First-principles data

AlCTi2 (P6_3/mmc), MAX phase, (0001)[1-100] shear, other stresses relaxed by RPBE (remark: not checked against measurements) -> engineering shear strain γ at the ideal shear strength 11.4 %
AlNTi2 (P6_3/mmc), MAX phase, (10-10)[-12-10] shear, other stresses relaxed by DFT-PBEsol (remark: not checked against measurements) -> engineering shear strain γ at the ideal shear strength 24.5 %
AlAs (aluminium arsenide) (F-43m), pure shear stress on the (110) plane in the [001] direction by DFT-r2SCAN (remark: not checked against measurements; the crystal gives way abruptly) -> engineering shear strain γ at the ideal shear strength 29.8 %
CuAl2 (copper dialuminide) (I4/mcm), C16 crystal, shear plane (110), shear direction [1-11], cell otherwise free to relax by DFT-r2SCAN (remark: not checked against measurements) -> engineering shear strain γ at the ideal shear strength 18.4 %
AlSb (aluminium antimonide) (F-43m), pure shear stress on the (111) plane in the [-1-12] direction by DFT-r2SCAN (remark: not checked against measurements) -> engineering shear strain γ at the ideal shear strength 28 %
Ni2Si (dinickel silicide) (Pnma), Co2Si-type, b < a < c, (010)[100] shear, all other stress components relaxed by RPBE (remark: not checked against measurements) -> engineering shear strain γ at the ideal shear strength 17.5 %
Ga2O3 (gallium sesquioxide) (R-3c), corundum prototype, shear system (0001)[-1100], all other strains free to relax by DFT-r2SCAN (remark: not checked against measurements; in r2SCAN an instability sets in before the peak) -> engineering shear strain γ at the ideal shear strength 21 %
BN (P63/mmc), layered hexagonal structure, in shear on (10-10) along [-12-10], other stresses relaxed by optB88-vdW (remark: not checked against measurements; in r2SCAN+rVV10 an instability sets in before the peak) -> engineering shear strain γ at the ideal shear strength 38.5 %
Ru (elemental ruthenium) (P6_3/mmc), pure shear stress on the (0001) plane in the [2-1-10] direction by RPBE (remark: not checked against measurements; in r2SCAN an instability sets in before the peak) -> engineering shear strain γ at the ideal shear strength 15.8 %
BaF2 (barium difluoride) (Fm-3m), fluorite phase, (001)[110] shear deformation with the remaining strain components free to relax by DFT-PBEsol (remark: not checked against measurements; in r2SCAN an instability sets in before the peak) -> engineering shear strain γ at the ideal shear strength 28 %
BeO (beryllium monoxide) (P6_3mc), hexagonal wurtzite, shear plane (10-10), shear direction [-12-10], cell otherwise free to deform by DFT-PBEsol (remark: not checked against measurements) -> engineering shear strain γ at the ideal shear strength 28 %
InSb (indium monoantimonide) (F-43m), pure shear stress on the (111) plane in the [1-10] direction by DFT-PBEsol (remark: not checked against measurements) -> engineering shear strain γ at the ideal shear strength 24.5 %
Ni3Al (Pm-3m), L12 structure, in shear on (111) along [-1-12], other stresses relaxed by DFT-PBEsol (remark: not checked against measurements; in PBEsol an instability sets in before the peak) -> engineering shear strain γ at the ideal shear strength 28 %